* CuPt-type In0.5Ga0.5P: CHGNet 0.3.0 (machine-learned potential) lowest optical phonon at the zone centre (negative if imaginary) 48.13 cm⁻¹
* L10 NiFe (P4/mmm), +3% biaxial strain in the (100) plane, other dimensions held: SevenNet-l3i5 (machine-learned potential) lowest optical phonon at the zone centre (negative if imaginary) 139.9 cm⁻¹
* tin selenide (SnSe), isolated sheet: GGA-PBEsol lowest optical phonon at the zone centre (negative if imaginary) 31.89 cm⁻¹
* ordered Sn1.5Ge0.5C (P3m1): PET-OMat-S (machine-learned potential) lowest optical phonon at the zone centre (negative if imaginary) 50.74 cm⁻¹
* ordered CdS0.5Se0.5 (P3m1), +2.25% biaxial strain parallel to (0001), zero out-of-plane strain: SevenNet-l3i5 (machine-learned potential) lowest optical phonon at the zone centre (negative if imaginary) 41.43 cm⁻¹
* niobium diselenide (NbSe2), isolated sheet, uniaxial ΔL/L_0 = +1% along the in-plane direction orthogonal to a shortest lattice vector: GGA-PBE lowest optical phonon at the zone centre (negative if imaginary) 123.5 cm⁻¹
* TaNb2C3 (Immm): PET-OMAD-S (machine-learned potential) lowest optical phonon at the zone centre (negative if imaginary) 101.4 cm⁻¹
* ordered Sn0.125Si0.875 (Amm2): r²SCAN lowest optical phonon at the zone centre (negative if imaginary) 67.43 cm⁻¹
* ordered InTe0.5S0.5 (R-3m): SevenNet-0 (machine-learned potential) lowest optical phonon at the zone centre (negative if imaginary) -109.6 cm⁻¹
* Sr2InPO6 (P4/mmm): MACE-MPA-0 (machine-learned potential) lowest optical phonon at the zone centre (negative if imaginary) -575.7 cm⁻¹
* KInSe2 (I-42d): MACE-MPA-0 (machine-learned potential) lowest optical phonon at the zone centre (negative if imaginary) 45.72 cm⁻¹
* GaB6As5Sb2 (R3m): PET-MAD-S 1.6 (machine-learned potential) lowest optical phonon at the zone centre (negative if imaginary) 49.12 cm⁻¹